Computed values

Q: What does DFT-HSE06 give for interstitial O atom in the vicinity of the a-Al2O3/a-SiO2 interface (interface 1, 2.6 Å inside the a-Al2O3, the +1 charge state binding to 1 Al and 1 Si, the -2 state to 1 Al and 1 Si) (remark: one site in one model; includes a wider rearrangement of the stack; the defect moves or rebonds away from this site; not converged with the cell's size; an unsure charge correction; its depth differs with its charge; this method missed its lab check; includes rebonding)?
A: The vertical transition level relative to the a-Al2O3 valence band maximum, q = -1 → -2 is 3.31 eV, the E_rel (q: -1 → -2, after the vertical transition) is 2.11 eV, the vertical transition level relative to the a-Al2O3 valence band maximum, q = -2 → -1 is 0.00 eV, the E_rel (q: -2 → -1, after the vertical transition) is 1.19 eV and the ΔQ between the relaxed geometries of charge states -1 and -2 is 30.6 amu^½ Å.